Computed values

- (1 0 0)-oriented tetragonal Al2GaV5 surface (space group I4/mmm), 7.3 Å thick: BEEF-vdW DOS near EF (about ±0.2 eV) 0.936 states/eV per atom